V2CrRh5 in Amm2, Amm2 ordering, 100% unlike pairs by PBEsol (remark: not the ground state) -> volume per atom 13 A^3/atom
Cr3Sn in Pm-3n by HSE06 -> volume per atom 13 A^3/atom
Al2B2P3As in P3m1 by PET-MAD-S 1.6 (machine-learned potential) -> volume per atom 16 A^3/atom
Pt3Ni5Ge3Si5 in Cm, at 9 gigapascals by PBEsol -> volume per atom 13 A^3/atom